compound & space group & system & functional & remark & substitution energy [eV] \\
\hline
BaSbAs & P3m1 & Ni substituting for As, 1 in 9 & HSE & doubtful: it includes the strain energy of another functional's geometry & 0.13 \\
Al$_3$Co$_4$Ge & #47 & Fe dopant on a Co site (next to 8 Al), 1 out of 16 & r²SCAN & doubtful & 0.61 \\
NiMgP$_2$O$_7$ & #5 & S dopant on an O site (site 1 of 4), 1 out of 21 & HSE & doubtful: it includes the strain energy of another functional's geometry & 4.89 \\
chalcopyrite CuAlS2 & I-42d & Ni substituting for Al, 1 in 8 & GGA-PBEsol & doubtful & 2.45 \\
SnAsTe3 & - & P substituting for As in a sheet, 1 in 7 & LDA & doubtful: it includes the strain energy of another functional's geometry & 0.96 \\
fergusonite LaNbO4 & C2/c & Y substituting for La, 1 in 4 & GGA-PBEsol & - & -0.05 \\
lanthanum diselenide & #12 & Sb dopant on a Se site (next to 4 La and 1 Se), 1 out of 16 & rVV10 & doubtful: it includes the strain energy of another functional's geometry & 2.00 \\
NiAs-type magnesium telluride & #194 & Re dopant on a Mg site, 1 out of 18 & SCAN+rVV10 & doubtful: it includes the strain energy of another functional's geometry & 5.01 \\
SnHf$_4$Se$_8$Te$_2$ & #156 & Sb dopant on a Te site (site 1 of 2), 1 out of 6 & HSE06+D3(BJ) & - & 1.62 \\
Ca4Zr3TaN8 & R-3m & P substituting for N (next to 3 Ca and 3 Zr), 1 in 16 & r²SCAN+D3(BJ) & - & 3.10 \\
Cu$_2$Au$_7$ & #162 & Pt dopant on an Au site (next to 6 Au and 6 Cu), 1 out of 21 & PET-OMat-S (machine-learned potential) & - & -0.11 \\
IrGe4 & P3121 & Ag substituting for Ir, 1 in 6 & r²SCAN+rVV10 & - & 2.69 \\
La2Pd3InGa4 & C222 & Al substituting for Ga (site 1 of 3), 1 in 12 & r²SCAN & doubtful: it includes the strain energy of another functional's geometry & -0.11 \\
Nb$_3$Te & #223 & B dopant on a Te site, 1 out of 8 & r²SCAN & - & 1.56 \\
Sn$_2$ZnHgSb$_4$ & #82 & Fe dopant on a Sn site (site 2 of 2), 1 out of 8 & r²SCAN & - & 1.40 \\
PdTa & #129 & Li dopant on a Pd site, 1 out of 16 & rev-vdW-DF2 & doubtful: it includes the strain energy of another functional's geometry & 1.36 \\
AgNCO & #11 & B dopant on a N site, 1 out of 12 & rVV10 & - & 2.27 \\
FeInB$_2$O$_6$ & #148 & Mg dopant on an In site, 1 out of 7 & GGA-PBEsol & not the ground state & -1.28 \\
Ti$_4$CP$_2$N & #164 & As dopant on a P site, 1 out of 8 & r²SCAN & - & 0.58 \\
Ag$_2$Na$_4$PSb & #38 & Si dopant on a Sb site, 1 out of 4 & MACE-MPA-0 (machine-learned potential) & - & 1.42 \\
Cu$_2$AgCl$_4$ & #111 & Hg dopant on a Cu site, 1 out of 8 & PET-OMat-S (machine-learned potential) & - & -0.03 \\
delafossite CuAlO2 & R-3m & Zr substituting for Cu, 1 in 16 & r²SCAN+rVV10 & - & 0.70 \\
ZrLa$_7$ & #225 & Ca dopant on a La site (next to 12 La), 1 out of 28 & PET-OMAD-S (machine-learned potential) & - & 0.20 \\
cadmium metagermanate perovskite & - & Ga dopant on a Ge site, 1 out of 8 & HSE & - & 1.76 \\